Calculated properties

crystal; case; method; remark; Rice-Wang change in the work of separation per solute atom (negative if embrittling) (solute at its most stable site on either fracture surface) [eV]; change in the work of separation per area (solute at its most stable site on either fracture surface) [J/m²]; free-surface segregation energy from a substitutional site in bulk NiSi (negative if bound) (solute at its most stable site on either fracture surface) [eV]
Cl-for-Ni substitution at the (110) twin interface in MnP-type NiSi; one solute atom per 0.68 nm²; r2SCAN; "not checked against measurements; the fracture surfaces are metastable"; -5.63; -1.33; -6.82